Computed values

- KLaRu2O6 (P4/mmm): GGA-PBEsol density of states within about 0.2 eV of the Fermi level 0.690 states/eV per atom, spin polarisation near the Fermi level 7.12 %
- cubic AlPd3 (Pm-3m, no. 221): r2SCAN meta-GGA density of states within about 0.2 eV of the Fermi level 0.754 states/eV per atom, mean Fermi velocity 3.669 10⁵ m/s
- orthorhombic CPV3 (Cmcm, no. 63): DFT-LDA density of states within about 0.2 eV of the Fermi level 0.750 states/eV per atom
- tetragonal AlNi2V (P4/mmm, no. 123), +2% biaxial strain in the (001) plane, other dimensions held: r2SCAN meta-GGA density of states within about 0.2 eV of the Fermi level 0.943 states/eV per atom, mean Fermi velocity 3.192 10⁵ m/s, energy relative to the unstrained cell 11.37 meV/atom, mean in-plane stress, positive in tension 7.416 GPa
- trigonal Ba3MnO6Sb2 (P-3m1, no. 164), at 9 GPa: PBEsol+DMFT largest lasting moment of a d shell in the paramagnet 4.682 μB, largest instantaneous moment of a d shell 4.717 μB
- cubic BePb3S4 (P-43m, no. 215), on the lattice of BeCd3S4: GGA-PBEsol density of states within about 0.2 eV of the Fermi level 0.370 states/eV per atom
- n = 2 Ruddlesden–Popper O7Sr3Ti2: GGA-PBEsol theoretical band gap 1.93 eV [experimental value: band gap 3.2 eV (layered perovskite)]
- trigonal manganese diselenide (P-3m1, no. 164), spins 120° spiral: rev-vdW-DF2 largest spin moment on one atom 2.717 μB, density of states within about 0.4 eV of the Fermi level 0.643 states/eV per atom [experimental value: MnSe2 (cubic, Pa-3): ordered moment 5 μB (for Mn, 4.2 K)]